Computed values

## LiLaGe2 in Pnma, As(Ge) (4-fold site), sublattice concentration 1/16
HSE06 results
DOS near EF (about ±0.4 eV): 0.222 states/eV per atom

## Ti2CGe in R-3m
PBEsol results
DOS near EF (about ±0.4 eV): 0.514 states/eV per atom

## Ba2IrAgN in P4/mmm, B(N), sublattice concentration 1/6
r2SCAN results
DOS near EF (about ±0.4 eV): 0.383 states/eV per atom

## Ba3MgAg2 in P4/mmm, Au(Ag), sublattice concentration 1/8
r2SCAN+SOC results
DOS near EF (about ±0.4 eV): 0.856 states/eV per atom